DFT results

HSE06 predicts that Sr2LaNbO6 [C2/m] has a cell volume per atom of 15 Å³ per atom.
PET-OMAD-S (machine-learned potential) gives rhombohedral KRhSe2 (potassium rhodium selenide) [R-3m] an elastic stiffness coefficient c44 of 27.26 GPa, a Poisson's ratio (Voigt–Reuss–Hill average) of 0.296, a longitudinal wave velocity of the polycrystalline aggregate of 3.981 km s⁻¹, a transverse elastic wave velocity in the polycrystal of 2.143 km s⁻¹ and an elastic-constant Debye temperature T_D of 253.7 K.
PBEsol gives monoclinic Ba4CoCuO6 (barium cobalt copper oxide) [C2/m] a cell volume per atom of 17 Å³ per atom.
r2SCAN predicts that monoclinic Nb3WB4 (niobium tungsten boride) [Cm] (remark: without LO-TO splitting) has a highest phonon wavenumber at q = 0 (without LO–TO splitting) of 646 cm-1.
r2SCAN predicts that hexagonal Y3CuSnS7 (yttrium copper tin sulfide) [P6_3] (+1% biaxial strain in the (0001) plane) has an ε_s of 16.
PBEsol predicts that α-Ta2C (+3.6% shear strain between [11-20] and [1-100]) has a near-Fermi-level density of states (DOS, window half-width ≈ 0.2 eV) of 0.240 states/eV per atom, a strain energy of 9.108 meV/atom and a shear stress of 5.846 GPa.
HSE06 gives cubic Ba2SrSeO6 [Fm-3m] a theoretical direct gap E_g,dir of 4.768 eV.
PET-OMat-S (machine-learned potential) gives CrRh4CuGa2 [P4/mmm] (at 5 GPa) a cell volume per atom of 13 Å³ per atom.
r2SCANh gives Rb2HgSe [Fm-3m] (on the lattice of Cs2HgSe) a theoretical direct gap E_g,dir of 2.596 eV.
PET-OMat-S (machine-learned potential) predicts that monoclinic CaYCo2Ge2 (calcium yttrium cobalt germanide) [C2/m] (remark: doubtful: it relaxed to a cell whose proportions differ from the given one's by over 8%) has a cell volume per atom of 19 Å³ per atom.
HSE06 gives monoclinic SbTe5 [P2/m] (+3% biaxial strain in the (001) plane, other dimensions held) a theoretical E_g of 0.0 eV.
HSE12s predicts that cubic intermetallic NiPtAl2 [Fm-3m] has a wavenumber of the lowest-lying optical phonon at the Brillouin zone centre (negative if imaginary) of 115.9 cm-1.
r2SCAN predicts that tetragonal K3O4Cl [I4/mmm] has a cell volume per atom of 21 Å³ per atom.
MACE-MPA-0 (machine-learned potential) gives orthorhombic InB3N2As2 [Amm2] a cell volume per atom of 14 Å³ per atom.
RPA@PBEsol predicts that cubic intermetallic TaNiCo4 [F-43m] (remark: doubtful: it includes the strain energy of another functional's geometry) has a formation energy of 0.0 eV per atom.
r2SCAN predicts that monoclinic GaAl3N3P [Cm] (-3% biaxial strain in the (010) plane) has a strain energy of 22.10 meV/atom and a mean in-plane stress σ_∥ (positive = tensile) of -9.206 GPa.
HSE06 predicts that trigonal TiSn3S5Se3 [P3m1] has a theoretical direct gap E_g,dir of 1.052 eV and a harmonic average of the effective mass of holes over crystal directions of 0.624 m0.
DD-r2SCANH gives Ga3AlP2As2 [Pmm2] (at 1 GPa) a theoretical direct gap E_g,dir of 2.266 eV.
PBEsol gives PdIn [Pm-3m] (+1% biaxial strain in the (111) plane) a wavenumber of the lowest-lying optical phonon at the Brillouin zone centre (negative if imaginary) of 135.0 cm-1.
r2SCAN gives ZrZnAl2 [P4/mmm] (at 1.5 GPa) a cell parameter a of 4.060 Å, a unit-cell parameter c of 4.002 Å, a crystallographic density D_x of 5.301 g/cm3, a mean nearest-neighbor separation of 2.850 Å and a mean distance d_avg of the 12 nearest atoms from the Al site of 2.857 Å.
PBEsol predicts that monoclinic Sn2TaNbO7 (tin tantalum niobium oxide) [Cm] has a formation energy of -2.2 eV per atom.
PBEsol+DMFT predicts that hexagonal intermetallic RhZn2Al6 [P-62m] has a largest paramagnetic-state d-shell local moment at long times of 0.029 Bohr magnetons, a largest equal-time local magnetic moment of any d shell of 1.103 Bohr magnetons and a quasiparticle mass renormalisation of 1.012.
SCAN0 gives Ba3PCl3 [Pm-3m] a theoretical E_g of 2.5 eV.
AM05 predicts that Na2ScBO4 [I-4] has a m_e* of 0.56 m0.